Computed values

- NdRh3B2 (space group P6/mmm, hexagonal): r2SCAN+rVV10 density ρ 9.86 g/cm³, energy relative to competing phases 3 meV/atom, density of states at the Fermi level 0.45 per eV per atom